compound & space group & theory & result \\
\hline
FeV(P$_2$O$_7$)$_2$ & P1 & r2SCAN+U & per-atom electron population of the occupied Fe(3d) states 5.6; mean energy of the filled iron 3d states measured from the valence band edge -5.58 eV; per-atom electron population of the occupied V(3d) states 2.8; mean energy of the filled vanadium 3d states measured from the valence band edge -4.55 eV; per-atom electron population of the occupied P(3p) states 1.1; mean energy of the filled phosphorus 3p states measured from the valence band edge -5.48 eV \\
Hf$_4$In$_2$CN & P$\bar{3}$m1 & r²SCAN & per-atom electron population of the occupied Hf(5d) states 2.8; centroid of the occupied Hf 5d PDOS (E$_F$ = 0) -2.93 eV; per-atom electron population of the occupied In(5s) states 1.1; centroid of the occupied In 5s PDOS (E$_F$ = 0) -5.76 eV; per-atom electron population of the occupied In(5p) states 2.2; centroid of the occupied In 5p PDOS (E$_F$ = 0) -2.92 eV \\
Sr3Ni2As4 & C2/m & r²SCAN & per-atom electron population of the occupied Ni(3d) states 9.0; centroid of the occupied Ni 3d PDOS (E$_F$ = 0) -1.65 eV; per-atom electron population of the occupied As(4s) states 1.7; centroid of the occupied As 4s PDOS (E$_F$ = 0) -11.22 eV; per-atom electron population of the occupied As(4p) states 4.1; centroid of the occupied As 4p PDOS (E$_F$ = 0) -3.31 eV \\
SrW$_2$Si$_2$C & P4/mmm & r²SCAN & per-atom electron population of the occupied W(5d) states 5.1; centroid of the occupied W 5d PDOS (E$_F$ = 0) -3.30 eV; per-atom electron population of the occupied Si(3p) states 3.0; centroid of the occupied Si 3p PDOS (E$_F$ = 0) -3.51 eV; per-atom electron population of the occupied C(2p) states 3.3; centroid of the occupied C 2p PDOS (E$_F$ = 0) -4.56 eV \\
SrIrAs2 & R-3m & r²SCAN & per-atom electron population of the occupied Ir(5d) states 8.1; centroid of the occupied Ir 5d PDOS (E$_F$ = 0) -2.83 eV; per-atom electron population of the occupied As(4s) states 1.7; centroid of the occupied As 4s PDOS (E$_F$ = 0) -11.30 eV; per-atom electron population of the occupied As(4p) states 3.8; centroid of the occupied As 4p PDOS (E$_F$ = 0) -3.47 eV \\
Sc$_6$Sb$_3$As$_2$Te & C2/m & r²SCAN & per-atom electron population of the occupied As(4s) states 1.6; centroid of the occupied As 4s PDOS (E$_F$ = 0) -11.24 eV; per-atom electron population of the occupied As(4p) states 4.1; centroid of the occupied As 4p PDOS (E$_F$ = 0) -3.12 eV; per-atom electron population of the occupied Te(5s) states 1.7; centroid of the occupied Te 5s PDOS (E$_F$ = 0) -12.64 eV \\
ordered In$_{0.5}$Al$_{0.5}$P & I$\bar{4}$2d & r²SCAN & per-atom electron population of the occupied In(5s) states 1.0; mean energy of the filled indium 5s states measured from the valence band edge -5.73 eV; per-atom electron population of the occupied In(5p) states 1.7; per-atom electron population of the occupied Al(3p) states 1.7; per-atom electron population of the occupied P(3p) states 3.9; mean energy of the filled phosphorus 3p states measured from the valence band edge -2.46 eV \\
Rb2Cu2PdBr6 & C2/m & r2SCAN+rVV10 & per-atom electron population of the occupied Br(4p) states 5.5; mean energy of the filled bromine 4p states measured from the valence band edge -3.08 eV \\
metascolecite (CaAl$_2$Si$_3$O$_{10}$·2H$_2$O) & - & r²SCAN & per-atom electron population of the occupied Al(3p) states 0.7; mean energy of the filled aluminum 3p states measured from the valence band edge -3.36 eV; per-atom electron population of the occupied H(1s) states 0.3; mean energy of the filled hydrogen 1s states measured from the valence band edge -6.28 eV; per-atom electron population of the occupied Si(3p) states 0.9; mean energy of the filled silicon 3p states measured from the valence band edge -4.03 eV \\
Y2Sc2Si2N & I4/mmm & r²SCAN & per-atom electron population of the occupied Y(4d) states 1.9; centroid of the occupied Y 4d PDOS (E$_F$ = 0) -2.47 eV; per-atom electron population of the occupied Sc(3d) states 1.7; centroid of the occupied Sc 3d PDOS (E$_F$ = 0) -3.02 eV; per-atom electron population of the occupied Si(3p) states 3.4; centroid of the occupied Si 3p PDOS (E$_F$ = 0) -2.34 eV \\
Mo$_2$RhPt$_6$ & C2/m & r²SCAN & per-atom electron population of the occupied Mo(4d) states 5.1; centroid of the occupied Mo 4d PDOS (E$_F$ = 0) -3.34 eV; per-atom electron population of the occupied Rh(4d) states 8.3; centroid of the occupied Rh 4d PDOS (E$_F$ = 0) -2.81 eV; per-atom electron population of the occupied Pt(5d) states 8.9; centroid of the occupied Pt 5d PDOS (E$_F$ = 0) -3.92 eV \\
K$_4$AuOCl & Cmcm & r2SCAN+rVV10 & per-atom electron population of the occupied Cl(3p) states 5.8; mean energy of the filled chlorine 3p states measured from the valence band edge -4.07 eV \\
Lu$_2$Fe$_2$O$_7$ & Fd$\bar{3}$m & r2SCAN+U & per-atom electron population of the occupied Lu(5d) states 1.1; centroid of the occupied Lu 5d PDOS (E$_F$ = 0) -3.69 eV; per-atom electron population of the occupied Lu(4f) states 14; centroid of the occupied Lu 4f PDOS (E$_F$ = 0) -2.60 eV; per-atom electron population of the occupied Fe(3d) states 5.6; centroid of the occupied Fe 3d PDOS (E$_F$ = 0) -6.25 eV \\
LaNiC$_2$ & Cc & r²SCAN & per-atom electron population of the occupied C(2p) states 3.1; centroid of the occupied C 2p PDOS (E$_F$ = 0) -5.43 eV \\
Ni$_6$GaAs & P4/mmm & r²SCAN & per-atom electron population of the occupied As(4s) states 1.7; centroid of the occupied As 4s PDOS (E$_F$ = 0) -12.62 eV; per-atom electron population of the occupied As(4p) states 3.6; centroid of the occupied As 4p PDOS (E$_F$ = 0) -5.82 eV \\
La$_2$MoSiO$_8$ & P2$_1$/c & r²SCAN & per-atom electron population of the occupied La(5d) states 1.1; mean energy of the filled lanthanum 5d states measured from the valence band edge -2.98 eV; per-atom electron population of the occupied La(4f) states 0.2; mean energy of the filled lanthanum 4f states measured from the valence band edge -1.96 eV; per-atom electron population of the occupied Mo(4d) states 3.4; mean energy of the filled molybdenum 4d states measured from the valence band edge -4.65 eV \\